Formula, Symmetry, System, experimental value, Functional, Remark, Result
rhombohedral CoB2SnO6, R-3, "substitutional P on the O site (P_{O}), 1 in 18", -, r2SCAN+rVV10, -, net spin moment of the cell 10 μB; largest spin moment on one atom 2.687 μB
monoclinic Ga4Al2N3P3, P2, "neutral vacancy on the Al sublattice (V_{Al}) (site 2 of 2), 24-atom cell", -, SOGGA, -, computed gap between filled and empty levels 0.000 eV
orthorhombic V7Ru5, Cmmm, "(0 1 0) surface plane, 18.9 Å film", -, PBEsol, -, density of states within about 0.2 eV of the Fermi level 0.928 states/eV per atom
PtPd4Bi, -, "(010) film, about 8 Å thick (on the ordered crystal's own axes)", -, r²SCAN, -, density of states within about 0.2 eV of the Fermi level 0.853 states/eV per atom
trigonal Rb2NaRhBr6, P-3m1, "(10-10) surface plane, 12.7 Å film", -, HSE06, -, surface energy 0.08 J/m²
HNiOCl, R3m, "(010) surface, 4.9 Å film", -, r²SCAN, -, ionization potential 6.52 eV
monoclinic InAl3P2Sb2, Cm, -, -, HSE06, -, computed band gap 0.95 eV
rhombohedral CdZn4Se2Te3, R3m, -, -, r²SCAN, -, volume 27.4 Å³ per atom
hexagonal Ta4AlC3, P6_3/mmc, "substitutional Ti on the Ta site (Ti_{Ta}) (6-fold site), 4.17% Ti", -, r²SCAN, -, lattice constant a 3.117 Å; lattice constant c 24.18 Å; mean distance from the doped site to its 6 nearest neighbours 2.205 Å; change in volume per atom -0.466 %
monoclinic LiHfZrN3, C2/m, -, -, LDA, doubtful, mean electron mass 0.63 electron masses
rhombohedral Ba3Au, R-3m, "(11-20) surface plane, 11.5 Å film", -, r²SCAN, -, density of states within about 0.2 eV of the Fermi level 1.226 states/eV per atom
monoclinic LaAgCu, C2/m, "(1 1 0) surface plane, 7.7 Å film", -, r2SCAN+SOC, doubtful: it includes the strain energy of another functional's geometry, surface energy 1.19 J/m²
trigonal Ba5Cr5O14, P-3m1, "substitutional As on the O site (As_{O}) (2-fold site), 1 in 14", -, TM, not the ground state, net spin moment of the cell 10.99 μB; largest spin moment on one atom 2.703 μB
tetragonal VMn5Ga4, P4/mmm, -, -, PBEsol, -, lattice constant a 2.829 Å; lattice constant c 15.43 Å; density 8.133 g/cm³; mean distance to the nearest neighbour 2.511 Å; shortest distance between two atoms 2.421 Å
Na2Ti6O13, C2/m, -, band gap = 3.5 eV (powder), HSE06, -, computed widest gap near the Fermi level 4.652 eV; computed gap between filled and empty levels 4.652 eV
tetragonal ZrAgIn2, P4/mmm, "substitutional Ta on the Zr site (Ta_{Zr}), 1 in 8", -, SOGGA, -, density of states within about 0.4 eV of the Fermi level 0.389 states/eV per atom
tetragonal Hf2ZrNi, P4/mmm, "substitutional Au on the Ni site (Au_{Ni}), 1 in 8", -, MVS, -, density of states within about 0.4 eV of the Fermi level 0.929 states/eV per atom
TaNbMo5P7, P3m1, "As substituting for P (site 2 of 7), 1 in 21", -, mBEEF, -, density of states within about 0.4 eV of the Fermi level 0.422 states/eV per atom
hexagonal BaMgAu, P-62m, "(10-10) surface plane, 21.0 Å film", -, PBEsol, -, work function 2.31 eV
orthorhombic Hf3ZrRu4, Pmmm, "neutral vacancy on the Ru sublattice (V_{Ru}) (next to 8 Hf), 32-atom cell", -, r2SCAN+D3(BJ), -, density of states within about 0.4 eV of the Fermi level 0.278 states/eV per atom
cubic RuCuAl, F-43m, "substitutional Rh on the Ru site (Rh_{Ru}), 1 in 8", -, HSE06, doubtful, net spin moment of the cell 0.251 μB; largest spin moment on one atom 0.237 μB
LiScPdSn, F-43m, "Pb substituting for Sn, 1 in 8", -, vdW-DF, doubtful: it includes the strain energy of another functional's geometry, substitution energy 0.73 eV
Ca2AgGa3Al4, P-4m2, -, -, r2SCAN+SOC, -, density of states within about 0.4 eV of the Fermi level 0.254 states/eV per atom
tetragonal ScHfCoZn, P4mm, "(1 1 0) surface plane, 6.7 Å film", -, r2SCAN+rVV10, -, work function 4.04 eV
tetragonal AuAl8, I4/mmm, "(0 0 1) surface plane, 8.0 Å film", -, r2SCAN+rVV10, -, density of states within about 0.2 eV of the Fermi level 0.449 states/eV per atom
rhombohedral In2ZrI6, R-3, "free-standing 2D crystal, 2 layers", -, HSE06, "doubtful: the run may have ended in a false, metastable or unconverged electronic or spin state", ionization potential 5.94 eV
rock salt MgSe, -, "substitutional Ca on the Mg site (Ca_{Mg}), 1 in 27", -, MS1, doubtful: it includes the strain energy of another functional's geometry, substitution energy -1.38 eV
rhombohedral La2CoSi, R3m, "neutral native Si interstitial (Si_{i}), 28-atom cell, from the pure elements", -, HSE06, doubtful: it includes the strain energy of another functional's geometry, defect formation energy -0.71 eV
rhombohedral TaNbMo2C3, R3m, -, -, r²SCAN, -, density of states within about 0.4 eV of the Fermi level 0.492 states/eV per atom
cubic BaBi3, Pm-3m, "(1 1 1) surface plane, 8.8 Å film", -, TASK, doubtful, density of states within about 0.2 eV of the Fermi level 0.566 states/eV per atom
trigonal W2Mo2STe7, P3m1, "substitutional Nb on the W site (Nb_{W}) (next to 6 Te), 1 in 6", -, HSE06, -, computed widest gap near the Fermi level 0.328 eV; computed gap between filled and empty levels 0.000 eV
double perovskite La2ZnTiO6, -, "(0 1 0) surface plane, 8.4 Å film", -, PBEsol, -, electron affinity 2.85 eV